First-principles data

Q: What does r2SCAN+rVV10 give for the reaction O-WCl4* + GeH4 → O-WHCl3* + GeH3Cl (ligand swap with a co-reactant; following O-H* + WCl5 → O-WCl4* + HCl; the grafted W is bonded to one O and one OH of the surface) on α-cristobalite SiO2(101) with 4.9 single silanols per nm² (1.63 nm² cell)?
A: The transition-state interatomic distance of the W–H bond made in the reaction is 1.76 Å, the transition-state interatomic distance of the Ge–Cl bond made in the reaction is 2.53 Å, the TS bond length of the H–Ge bond that is cleaved is 2.02 Å, the TS bond length of the W–Cl bond that is cleaved is 2.46 Å and the lower bound on the imaginary vibrational wavenumber of the transition state is 237 cm-1.